At the RPBE level, Ti diffusion along the Σ11 symmetric tilt grain boundary of fcc Al with boundary plane (332) and tilt axis [1-10] (remark: the same calculation in r2SCAN missed its lab check; may depend on the cell's width) shows a titanium interstitial or interstitialcy migration barrier in the [1-10] direction of 0.90 eV.